Simulation summary

rev-vdW-DF2 gives the band of the bend of NH bonded to C and Hf (mixed with the symmetric Hf-O stretch of OH bonded to two Hf; skeletal bend at OH bonded to two Hf; the lower in wavenumber of 2 such; one mode per cell) at the reacting site after the step OH* + aniline → NHPh* + H2O on hydroxylated m-HfO2(-111) (2.3 terminal OH and 2.3 μ-OH per nm²) (1.3 nm² surface cell) (remark: not checked against measurements; the product may have lower forms; less sure, as it couples to atoms that were held) an infrared intensity per cell for polarization perpendicular to the surface of 31 km/mol. DFT (PBEsol) predicts that the band of the symmetric N-C stretch of CH3 bonded to N (one mode per cell) at the reacting site after the step SiMe3(NMe2) → SiMe3* + NMe2* on bare (110) facet of InAs (1.6 nm² surface cell) (remark: not checked against measurements; the product may have lower forms; rough, from few k-points) has an IR intensity per cell summed over both in-plane directions of 160 km/mol. rev-vdW-DF2 gives the band of the Si-O stretch of OH bonded to Hf and Si (mixed with the torsion of OH bonded to Si; 2 modes per cell) at the reacting site before the step Hf-O-H* + ZrCl4 → Hf-O-ZrCl3* + HCl (earlier: HfCl4 binds at O-H and loses Cl as HCl, then H2O replaces the grafted group's Cl with OH, releasing HCl (three times)) on OH-terminated α-cristobalite SiO2(101) with 4.9 single Si-OH groups per nm² (1.6 nm² surface cell) (remark: not checked against measurements) an infrared intensity per cell for polarization perpendicular to the surface of 18 km/mol. DFT (PBEsol) gives the band of the S-H stretch of weakly hydrogen-bonded SH bonded to Ge (3 modes per cell) on dimerized Ge(100)-(2×1) slab with one Ge–SH and one Ge–H bond per dimer (all Ge–SH on the same side of the row) (1.3 nm² surface cell) (remark: not checked against measurements) an infrared intensity per cell for polarization perpendicular to the surface of 0.4 km/mol.